Calculated properties

## methylated amorphous SiO₂ as a model for SiOCH, with 2.8 Si–CH₃ nm⁻² and 1.4 OH nm⁻², reaction O-H* + AlMe2(OiPr) → O-AlMe2* + iPrOH (AlMe2(OiPr) = isopropoxodimethylaluminium), 1.45 nm² cell, gas at 10 Pa
transition-state theory on HSE06-D3(BJ)//r²SCAN+rVV10 results
remark: r2SCAN+rVV10 missed its lab check on sticking probabilities; an upper limit; no saddle was found; one patch of a glass that a learned potential made; the slab may have a lower form
log10 of the net rate per site in s⁻¹ at 150 °C, ignoring competing reactions: 4.4
log10 of the net rate per site in s⁻¹ at 250 °C, ignoring competing reactions: 4.3
log10 of the net rate per site in s⁻¹ at 350 °C, ignoring competing reactions: 4.3
log10 of the net rate per site in s⁻¹ at 450 °C, ignoring competing reactions: 4.3